## emplectite (BiCuS2), (010) face, 7.8 Å thick
DFT-PBEsol results
specific surface energy: 0.38 J m-2